Simulation summary

compound & case & method & remark & C_Q (e²qQ/h) of ¹⁷O [MHz] \\
\hline
amorphous InGaZnO4 (cooled at 3 K/ps) & O atom (bonded to 2 Ga and 1 Zn; 2.77 Å from the defect) at an O vacancy holding one H (charge +1; as H on metal; the missing O was bonded to 3 In and 1 Zn; nearest metals Zn at 2.0 Å, In at 2.0 Å, In at 2.7 Å, In at 3.1 Å and Ga at 3.3 Å) & HSE06 on r2SCAN geometries & such values missed their lab check; a learned potential made the glass & 2.87 \\